First-principles data

MgZn2Te3 (space group P31m)
functional: OFR2
mean atomic volume: 29 A^3/atom

Y4NS3 (space group I4/mmm)
functional: HSE06
ΔHf: -2.0 eV/atom

In4NSb3 (space group Amm2)
functional: PBEsol
softest optical mode frequency at q = 0 (negative if unstable): 26.24 cm⁻¹

Hf2SnSb3 (space group P-4m2), +2.25% biaxial strain in the (100) plane
functional: HSE06
electronic DOS in a window of about ±0.2 eV centered on the Fermi energy: 0.318 states/eV per atom
E(ε) − E(0): 11.63 meV/atom
mean in-plane stress σ∥ (positive = tensile): 3.340 GPa

Cu2CdSiSSe3 (space group Cm), +0.8% uniaxial strain along [100]
functional: PET-MAD-S 1.6+D3(BJ) (machine-learned potential)
softest optical mode frequency at q = 0 (negative if unstable): 42.89 cm⁻¹

B2 VRu, +4.5% uniaxial strain along [111]
functional: OFR2
electronic DOS in a window of about ±0.2 eV centered on the Fermi energy: 1.665 states/eV per atom
mean carrier speed at the Fermi energy: 2.926 10⁵ m/s
E(ε) − E(0): 20.63 meV/atom
σ_uniaxial (tensile > 0): 10.79 GPa

Rb2Li2GeO4 (space group C2/m)
functional: r2SCAN
computed band gap: 3.3 eV

K2BaPtO4 (space group I-4m2)
functional: optB88-vdW
electronic DOS in a window of about ±0.2 eV centered on the Fermi energy: 1.439 states/eV per atom

Mg3ZnGe2O8 (space group R-3m)
functional: r2SCAN
electron effective mass: 0.32 m_e

FeCo3 (space group R-3m)
functional: PBEsol
computed band gap: 0.0 eV

Sr3CaRuN4 (space group P1)
functional: AM05
remark: doubtful: it includes the strain energy of another functional's geometry
ΔHf: -0.7 eV/atom

SrLaIr (space group P3m1)
functional: PBEsol
bulk modulus: 26 GPa

Cr3Si-type Ti3Pt
functional: SCAN+rVV10
electronic DOS in a window of about ±0.4 eV centered on the Fermi energy: 1.129 states/eV per atom

InFeF6 (space group P-1), -1.5% uniaxial strain along [11-20], other dimensions held
functional: r²SCAN+rVV10
total magnetic moment per atom: 0.0 μ_B/atom

W3Rh5 (space group Amm2)
functional: LDA
remark: doubtful: it includes the strain energy of another functional's geometry
ΔHf: -0.2 eV/atom

CrRh2 (space group P63/mmc), +2% biaxial strain in the (11-20) plane
functional: r2SCAN
lattice parameter along the a axis: 2.685 Å
cell parameter along the c axis: 13.07 Å
density: 10.65 g/cm³
average nearest-neighbor distance: 2.542 Å
shortest center-to-vertex distance in the Cr coordination polyhedron: 2.542 Å
maximum first-shell bond length around chromium: 2.685 Å

NbVN (space group P4/nmm)
functional: r2SCAN
computed band gap: 0.0 eV

ZrRhPdCu (space group Pmmm)
functional: PBEsol
lattice parameter along the a axis: 3.662 Å
length of lattice vector b: 3.906 Å
cell parameter along the c axis: 4.131 Å
density: 10.23 g/cm³
average nearest-neighbor distance: 2.677 Å

Mo2Ru4RhAl (space group R-3m)
functional: r²SCAN+SOC
electronic DOS in a window of about ±0.2 eV centered on the Fermi energy: 0.491 states/eV per atom

Mn3Ir (space group Pm-3n)
functional: PBEsol
remark: not the ground state; without LO-TO splitting
highest Γ-point phonon frequency: 309 cm⁻¹

NbRhPtAg (space group I-4m2)
functional: r2SCAN
ΔHf: -0.4 eV/atom

NiAs-type AlAs
functional: r2SCAN
electronic DOS in a window of about ±0.2 eV centered on the Fermi energy: 0.155 states/eV per atom
mean carrier speed at the Fermi energy: 7.129 10⁵ m/s
ħω_p (directional average): 3.632 eV
ħω_p,ab: 3.326 eV
unscreened plasma frequency along c: 4.178 eV
direction-averaged ρλ: 33.34 10⁻¹⁶ Ω m²

ScCu2Zn (space group Fm-3m)
functional: PBEsol
ΔHf: -0.3 eV/atom

Sr2OsH6 (space group Fm-3m)
functional: PBEsol
static dielectric constant κ: 10

CsRb3H4Po4 (space group Imm2)
functional: PBEsol
remark: without LO-TO splitting
highest Γ-point phonon frequency: 3966 cm⁻¹

Al6PSb5 (space group P3m1)
functional: PBEsol
ΔHf: -0.1 eV/atom

CsRbZnTe (space group F-43m)
functional: r2SCAN
computed smallest direct gap: 2.293 eV

BaLa2Au (space group P4mm)
functional: r2SCAN
mean atomic volume: 36 A^3/atom

Ti3PtN (space group Pmmm)
functional: HSE06
electronic DOS in a window of about ±0.2 eV centered on the Fermi energy: 0.513 states/eV per atom

Sr2RhZn (space group R3m)
functional: r2SCAN
remark: doubtful
mean carrier speed at the Fermi energy: 4.362 10⁵ m/s

zinc-blende GaN, -1.2% biaxial strain in the (110) plane
functional: r2SCAN
softest optical mode frequency at q = 0 (negative if unstable): 555.4 cm⁻¹
average ε∞: 5.430
directionally averaged long-wavelength refractive index: 2.330
observed: unstrained GaN (zinc blende, F-43m): electronic permittivity = 5.35 (single crystal, 300 K); unstrained GaN (zincblende, F-43m): refractive index = 2.5 (at 413 nm)

Si3C (space group Imm2)
functional: PBEsol
electronic DOS in a window of about ±0.2 eV centered on the Fermi energy: 0.183 states/eV per atom